Simulation summary

compound, symmetry, case, theory, remark, surface energy [J m⁻²]
Ni3Mg, No. 194, "(0001) surface plane, 6.2 Å slab", DFT-HSE06, doubtful: it includes the strain energy of another functional's geometry, 1.23
AcHO2, No. 4, "(100) surface plane, 17.0 Å slab", DFT-r2SCAN, -, 0.56